Computed values

Sr3PtPd8 (space group C2/m), neutral Sr vacancy (16-fold site), 36-atom cell, from the pure elements | MACE-MPA-0 (machine-learned potential) | defect formation enthalpy ΔHf: 2.99 eV